DFT results

Q: What does DFT (r2SCAN) give for BaSi6N8 (Imm2)?
A: The constant-volume temperature coefficient of the bandgap at 300 K is -0.55 meV/K, the explicit (electron-phonon) part of the zero-point shift of Eg is -482 meV and the constant-volume vibrational band-gap renormalisation at 300 K is -571 meV.